Simulation summary

With r²SCAN, we obtain for the (10-1) surface of Tb6PdSe5 (C2/m) a workfunction of 2.89 eV.
With r²SCAN, we obtain for the (20-25) surface of La2Pt3Ge (R-3m) a workfunction of 3.01 eV.